Simulation summary

With r²SCAN, we obtain for YZr2Ni (P4mm, #99) a reflectance (450 nm) of 57 %, a reflectance (550 nm) of 56 %, a reflectance (633 nm) of 60 % and a reflectance (650 nm) of 59 %.